First-principles data

- Ge2Ru3Ta, (101) slab, around 11 Å in thickness, indices relative to the ordered structure's axes, outermost Ru exchanged for Ni: DFT-r2SCAN density of states within about 0.2 eV of the Fermi level 0.508 states/eV per atom
- GaMgZn (C2/m), (001) surface, film 14.8 angstroms in thickness: DFT-r2SCAN density of states within about 0.2 eV of the Fermi level 0.273 states/eV per atom
- MgZr3N4 (I4/mmm), (100) surface, 4.5 Å film: HISS (remark: doubtful) density of states within about 0.2 eV of the Fermi level 0.306 states/eV per atom
- CSi6Sn3 (Imm2), (010) surface, film 5.9 angstroms in thickness: optB86b-vdW density of states within about 0.2 eV of the Fermi level 0.343 states/eV per atom
- MoPt4 (I4/m), (100) surface, film 6.2 angstroms in thickness: DFT-r2SCAN density of states within about 0.2 eV of the Fermi level 1.025 states/eV per atom
- In2La4O (I4/mmm), (100) surface, film 7.3 angstroms in thickness: r2SCAN+D3(BJ) density of states within about 0.2 eV of the Fermi level 1.197 states/eV per atom
- FePt2Ti (I4/mmm), (100) surface, film 3.8 angstroms in thickness: DFT-PBEsol (remark: doubtful) density of states within about 0.2 eV of the Fermi level 0.979 states/eV per atom, spin polarisation near the Fermi level -41.82 %, largest spin moment on one atom 2.734 μB
- Au2GaLaSn (P4/nmm), (100) surface, film 6.8 angstroms in thickness: DFT-HSE06 density of states within about 0.2 eV of the Fermi level 0.508 states/eV per atom
- AgMg6Rh (I4/mmm): DFT-PBEsol density of states within about 0.2 eV of the Fermi level 0.338 states/eV per atom, shear modulus (Hill average) 31.82 GPa, Young's modulus (Hill average) 79.88 GPa, elastic constant C11 105.0 GPa, elastic constant C12 26.75 GPa, elastic constant C13 43.64 GPa
- AlNi5Se2 (I4/mmm), 2D form, 3-layer: HSE06+D3(BJ) density of states within about 0.2 eV of the Fermi level 0.277 states/eV per atom
- Co2Fe3Mn2, (110) slab, around 11 Å in thickness, indices relative to the ordered structure's axes, outermost Co exchanged for Ni: WC density of states within about 0.2 eV of the Fermi level 1.297 states/eV per atom, spin polarisation near the Fermi level -0.71 %, largest spin moment on one atom 2.583 μB
- CHf2Sn (R3m), (11-20) surface, film 6.6 angstroms in thickness: DFT-HSE06 density of states within about 0.2 eV of the Fermi level 0.545 states/eV per atom
- AgSr4 (Fdd2), (010) surface, film 3.8 angstroms in thickness: DFT-PBEsol density of states within about 0.2 eV of the Fermi level 1.565 states/eV per atom
- MnRuSe2 (P-4m2), sheet, 1 layer: r2SCAN+D3(BJ) (remark: doubtful) density of states within about 0.2 eV of the Fermi level 0.413 states/eV per atom, spin polarisation near the Fermi level 14.44 %, largest spin moment on one atom 3.400 μB
- AlBa2Pt (R3m), (11-20) surface, film 8.9 angstroms in thickness: WC density of states within about 0.2 eV of the Fermi level 0.727 states/eV per atom
- In3Sn (Pm-3m), (111) surface, film 13.6 angstroms in thickness: DFT (LDA) (remark: doubtful) density of states within about 0.2 eV of the Fermi level 0.552 states/eV per atom